formula; case; method; remark; result
amorphous HfO2 with 6.7 OH/nm²; "reaction O-H* + Hf(NMe2)4 → O-Hf(NMe2)3* + HNMe2 (Hf(NMe2)4 = tetrakis(dimethylamido)hafnium) at a full inhibitor layer of hexanethiol (bound by HexSH + OH* → C6H13S* + H2O; 4.2 per nm²), less one molecule per cell,, cell footprint 1.19 nm², gas pressure set to 10 Pa"; transition-state theory on ωB97M-V//r²SCAN+rVV10; "not checked against measurements; from a constrained structure, not a true saddle; one patch of a glass that a learned potential made; the separated products may be too high; the top may be a constrained point on the way into the layer; with estimated vibrations"; "log10(net TOF / s⁻¹) at 150 °C, without competing reactions -14.0; log10(net TOF / s⁻¹) at 250 °C, without competing reactions -12.4; log10(net TOF / s⁻¹) at 350 °C, without competing reactions -11.3"
clean TiN(100); "reaction C4H10N* → C4H8 + NH2* at a full inhibitor layer of butylamine (bound by BuNH2 → C4H10N* + ½ H2; 5.6 per nm²), A = 1.78 nm² per cell"; transition-state theory on r²SCAN+rVV10; "this method missed its lab check on layers' densities and losses; with estimated vibrations"; "log10(net TOF / s⁻¹) at 150 °C, without competing reactions -16.2; log10(net TOF / s⁻¹) at 250 °C, without competing reactions -10.7; log10(net TOF / s⁻¹) at 350 °C, without competing reactions -6.9; log10(net TOF / s⁻¹) at 450 °C, without competing reactions -4.2"
W(110) (clean surface); "reaction Hf(NMe2)4 → Hf(NMe2)3* + NMe2* (Hf(NMe2)4 = tetrakis(dimethylamido)hafnium) at a full inhibitor layer of diethyl disulfide (bound by Et2S2 → 2 C2H5S*; 2.7 per nm²), less one molecule per cell,, cell footprint 1.48 nm², gas pressure set to 10 Pa"; transition-state theory on optB88-vdW//r²SCAN+rVV10; "not checked against measurements; an unconfirmed saddle; the inhibitors move aside, over an unknown barrier; the product can fall back, so it assumes a further step that takes 1 s; the reference layer relaxed to a lower form; with estimated vibrations"; "log10(net TOF / s⁻¹) at 150 °C, without competing reactions -11.4; log10(net TOF / s⁻¹) at 250 °C, without competing reactions -13.0; log10(net TOF / s⁻¹) at 350 °C, without competing reactions -14.1"
amorphous SiO2 with 4.1 OH/nm²; "reaction O-H* + Ru(acac)2(CO)2 → O-Ru(acac)(CO)2* + Hacac (Ru(acac)2(CO)2 = bis(acetylacetonato)dicarbonylruthenium) at a full inhibitor layer of (dimethylamino)trimethylsilane (bound by SiMe3(NMe2) + H* → SiC3H9* + C2H7N; 2.8 per nm²), less one molecule per cell,, cell footprint 1.45 nm², gas pressure set to 10 Pa"; transition-state theory on r²SCAN+rVV10; "not checked against measurements; crowded by its periodic images; from a constrained structure, not a true saddle; one patch of a glass that a learned potential made; the slab has a lower form; the top may be a constrained point on the way into the layer; with estimated vibrations"; "log10(net TOF / s⁻¹) at 150 °C, without competing reactions -7.8; log10(net TOF / s⁻¹) at 250 °C, without competing reactions -6.6; log10(net TOF / s⁻¹) at 350 °C, without competing reactions -6.1"
bare Cu(111); "reaction RuO4 → RuO3* + O* at a full inhibitor layer of isopropanol (bound by iPrOH → C3H7O* + ½ H2; 3.4 per nm²), 1.48 nm² cell, gas at 10 Pa"; transition-state theory on rev-vdW-DF2//r²SCAN+rVV10; "not checked against measurements; the inhibitors move aside, over an unknown barrier; the product can fall back, so it assumes a further step that takes 1 s; with estimated vibrations"; "log10(net TOF / s⁻¹) at 150 °C, without competing reactions -2.8; log10(net TOF / s⁻¹) at 250 °C, without competing reactions -2.1; log10(net TOF / s⁻¹) at 350 °C, without competing reactions -1.7"